Calculated properties

[HSE06] m-hafnium dioxide, complex formed by N at the O position and Ta at the Hf position, 4-coordinate O site, mean O–Hf bond length 2.20 Å, spin-only moments 0 μB (charge 0) and 1 μB (charge -1) (remark: such barriers missed their lab check, and real ones can be far lower): classical capture barrier from the configuration-coordinate curves (electron capture at charge 0) = 0.01 eV, Marcus capture barrier (electron capture at charge 0) = 0.01 eV